{"compound": "F(ads) as an atomic adsorbate on Si-terminated Mo5Si3(110)", "method": "r2SCAN+rVV10//rev-vdW-DF2", "remark": "the same calculation in rev-vdW-DF2 missed its lab check", "adsorption energy (negative if bound) [eV]": -4.92, "formation energy (against HF(g) and H2(g)) [eV]": -1.25}
{"compound": "amorphous SiO2 surface with an OH density of 4.1 nm⁻²", "system": "reaction [C11H19O2]* + Hf(NMe2)4 → NMe2* + [C11H19O2]Hf(NMe2)3* (Hf(NMe2)4 = tetrakis(dimethylamido)hafnium) at a full inhibitor layer of 2,2,6,6-tetramethyl-3,5-heptanedione (enol) (bound by Hthd + OH* → C11H19O2* + H2O; 1.4 per nm²), less one molecule per cell,, lateral cell area: 1.45 nm²", "method": "rev-vdW-DF2//r2SCAN+rVV10", "remark": "not checked against measurements; one patch of a glass that a learned potential made; the slab has a lower form", "reaction energy (from the separated reactants to the adsorbed products) [eV]": 1.11}